Simulation summary

We ran HSE03 on Y2PdAg in P4/mmm (remark: doubtful) and found that its average Fermi velocity is 6.290 10⁵ m/s.

We ran SCAN on NiAl$_3$ (nickel trialuminide) in Pmmm (remark: doubtful) and found that its average Fermi velocity is 8.163 10⁵ m/s.

We ran AM05 on Zr2AuCu in P4/mmm and found that its average Fermi velocity is 2.417 10⁵ m/s.

We ran vdW-DF-cx on Sn2CuIn in P4/mmm (on the lattice of Ag2CuIn) (remark: doubtful) and found that its average Fermi velocity is 11.45 10⁵ m/s.

When ZnSi in R$\bar{3}$m is calculated with DFT (PBEsol) (remark: doubtful), the average Fermi velocity is 11.68 10⁵ m/s.

When RuLiZn$_2$ in P4/mmm is calculated with HSE06 hybrid DFT (remark: doubtful), the average Fermi velocity is 6.259 10⁵ m/s.

We ran MS0 on CaYPt$_2$ in P4/mmm (+1.5% uniaxial strain along [001], other dimensions held) (remark: doubtful) and found that its average Fermi velocity is 6.902 10⁵ m/s.

We ran HSE03 on ZrS (zirconium monosulfide) in P4/nmm (remark: doubtful) and found that its average Fermi velocity is 4.866 10⁵ m/s.

We ran r2SCAN+SOC on CuAg in P-3m1 (remark: doubtful) and found that its average Fermi velocity is 12.06 10⁵ m/s.

When FeRh (iron rhodium) in Pmma is calculated with WC (remark: not the ground state; doubtful), the average Fermi velocity is 2.359 10⁵ m/s.

We ran DFT-LDA on AuCa in Cmcm (remark: doubtful) and found that its average Fermi velocity is 5.075 10⁵ m/s.

When IrGe$_2$ in P6/mmm is calculated with HSE06 hybrid DFT (remark: doubtful), the average Fermi velocity is 6.816 10⁵ m/s.